First-principles data

According to optB88-vdW, CsRbZnFeH$_{6}$ (#156) (remark: doubtful) has a harmonic mean of the directional hole effective masses of 8.605 m0. According to rVV10, C$_{10}$H$_{8}$N$_{6}$ (#14) ([100]–[010] shear strain: +3.38%) (remark: doubtful) has a harmonic mean of the directional hole effective masses of 3.123 m0.